First-principles data

[r2SCAN] Ge [P43212], P substituting for Ge (site 1 of 2), 1 in 24 (remark: doubtful: it includes the strain energy of another functional's geometry): substitutional energy = 0.6 eV
[PBEsol] Nb2WMo2 (0001) [No. 166], 9.2 Å slab: mean nearest-neighbour distance = 2.618 Å, z_max − z_min of the slab's atomic positions = 7.709 Å, shortest interatomic distance d_min = 2.483 Å